First-principles data

We ran HSE06 hybrid DFT on a neutral Zn vacancy (site 2 of 2) in Mg2Zn2STe3 (Pm) (32-atom cell) (remark: doubtful) and found that its net spin magnetic moment per cell is 2 Bohr magnetons.
When C substituting for Ge in pyrite-type GeN2 (Pa-3) (1 in 16) is calculated with r2SCAN meta-GGA, the ΔE_sub is 5.71 eV.
We ran DFT-LDA on HfZr2TiSe8 (C2/m) (remark: doubtful: it includes the strain energy of another functional's geometry) and found that its Hf3TiSe8–Zr3TiSe8 mixing energy (R-3m endmembers as reference) is 0.027 meV/atom.
We ran HSE06 hybrid DFT on the (110) surface of Fr2TeS2 (Cmc21) (12.8 Å film) and found that its mean NN distance is 2.880 Å, its separation of the film's two opposite outermost atomic planes is 12.33 Å and its minimum interatomic distance is 2.373 Å.
We ran DFT-LDA on the (101) face of ScMo2Al4 (I4/mmm) (t_film = 16.5 Å) (remark: doubtful: it includes the strain energy of another functional's geometry) and found that its surface energy σ is 2.03 J/m^2.
We ran r2SCAN meta-GGA on the (11-20) face of GeSi6C (R3m) (t_film = 3.7 Å) and found that its ionization potential (IP) is 5.16 eV.
We ran GGA-PBEsol on the (0001) face of VMo4 (R-3m) (t_film = 4.5 Å) and found that its density of states N(E) averaged over approximately E_F ± 0.2 eV is 1.271 states/eV per atom.
When a neutral Al-on-Co antisite (Al_Co) in Co2AlGe (Fm-3m) (32-atom host supercell, chemical potentials taken from the elemental phases) is calculated with GGA-PBEsol, the defect formation energy is 2.07 eV.
When substitutional Ag on the Ni site (Ag_Ni) (6-fold site) in HfNiAl (P-62m) (1 out of 9) is calculated with GGA-PBEsol, the ΔE_sub is 1.80 eV.
When PdAuSn4 (P4/mmm) is calculated with r2SCAN meta-GGA, the density of states N(E) averaged over approximately E_F ± 0.4 eV is 0.394 states/eV per atom.
When As substituting for Se in Cd3ZnS2Se2 (Cmm2) (1 in 8) is calculated with PET-OMat-S (machine-learned potential), the ΔE_sub is 1.74 eV.
We ran GGA-PBEsol on TaNb4Ga3 (I4/mcm) and found that its incompressibility is 182 GPa.
When the (11-20) surface of Ru3Ni (P-6m2) (5.3 Å film) is calculated with GGA-PBEsol, the E_vac − E_F is 4.53 eV.
We ran SCAN on Cr12GaSn2 (I4/m) (remark: doubtful: it includes the strain energy of another functional's geometry) and found that its formation energy is 0.12 eV per atom.
When an isolated sheet of Bi2Sb2S3Se3 (Pmc21) (1 ML) is calculated with GGA-PBEsol (remark: doubtful), the ionization potential (IP) is 5.44 eV.
We ran vdW-DF3-opt2 on Nb3Cr3C (Fd-3m) (remark: doubtful: the average over energy may be far from the value at the Fermi level itself, and can even change the other way) and found that its density of states N(E) averaged over approximately E_F ± 0.4 eV is 0.822 states/eV per atom.
When substitutional Mg on the In site (Mg_In) in Ca2Zn4InGa3 (P-4m2) (1 out of 4) is calculated with optB88-vdW, the density of states N(E) averaged over approximately E_F ± 0.4 eV is 0.361 states/eV per atom.
We ran PET-OMat-S (machine-learned potential) on a neutral Pd vacancy in Sr2PdAl (R3m) (28-atom cell, from the pure elements) and found that its defect formation energy is 2.31 eV.
When LaRuNiGa2 (P4/nmm) is calculated with DFT-LDA (remark: doubtful: it includes the strain energy of another functional's geometry), the formation energy is -0.48 eV per atom.
When InLaGa (P-62m) is calculated with WC, the density of states N(E) averaged over approximately E_F ± 0.4 eV is 0.600 states/eV per atom.
We ran BEEF-vdW on MnPt2Cu5 (Pbam) and found that its density of states N(E) averaged over approximately E_F ± 0.4 eV is 0.335 states/eV per atom and its maximum spin magnetic moment on a single atom is 3.761 Bohr magnetons.
When an isolated sheet of SnPt2Se6 (P-31m) (2L) is calculated with DFT-LDA, the conduction-band effective mass is 0.78 m_0.
When Sn substituting for W in BaWO4 (C2/c) (1 in 4) is calculated with vdW-DF (remark: doubtful: it includes the strain energy of another functional's geometry), the ΔE_sub is 9.36 eV.
When substitutional Al on the In site (Al_In) in Ti4AuInC2 (P-6m2) (1 out of 4) is calculated with HSE06 hybrid DFT, the density of states N(E) averaged over approximately E_F ± 0.4 eV is 0.435 states/eV per atom.